DFT (PBEsol) run on fcc Ir, Ir-vacancy-assisted migration of Ir-site Re, path: the lowest for long-range travel (remark: a rival form or path lies close; this method missed its lab check) finished: migration barrier at a hydrostatic volume change of -1.5% = 3.649 eV, migration barrier at a hydrostatic volume change of +1.5% = 3.397 eV, migration barrier at -2% biaxial strain in the (111) plane in the most favourable orientation = 3.661 eV, migration barrier at +2% biaxial strain in the (111) plane in the most favourable orientation = 3.191 eV, migration barrier at -1% strain under uniaxial stress along [100] in the most favourable orientation = 3.475 eV, migration barrier at +1% strain under uniaxial stress along [100] in the most favourable orientation = 3.338 eV
r2SCAN+rVV10 run on S-site I in free-standing 2H-MoS2 single layer (remark: a further charge may be stable) finished: most stable charge with Fermi level in mid gap = 1 e
r2SCAN meta-GGA run on fcc-Cu(111)/bcc-Nb(110)/fcc-Cu(111) double interface enclosing 4 atomic planes of Nb, bottom layer first, near-coincidence cell with 14, 10 and 14 surface unit cells, strain no more than 2.1%, twist angles between neighbouring crystals' close-packed directions θ1 = 9°, θ2 = 9°, parallel lead orientations (no twin) (remark: an idealized interface) finished: interlayer spacing (between the Nb and the upper Cu) = 2.34 Å, shortest Nb-Cu distance (between the Nb and the upper Cu) = 2.53 Å
transition-state theory on r2SCAN+rVV10 run on OH- and NH-terminated β-Si3N4(0001) (6.0 OH/nm², 6.0 NH/nm²), (1,3-cyclohexadiene)(p-cymene)ruthenium adsorbed, 1.50 nm² surface unit cell (remark: not checked against measurements; the slab has a lower form) finished: Arrhenius activation energy of molecular desorption (250 °C) = 0.75 eV, log10 of the prefactor of molecular desorption in s⁻¹ (250 °C) = 18.6, log10 of the rate constant of molecular desorption in s⁻¹ (150 °C) = 9.6, log10 of the rate constant of molecular desorption in s⁻¹ (250 °C) = 11.3, log10 of the rate constant of molecular desorption in s⁻¹ (350 °C) = 12.5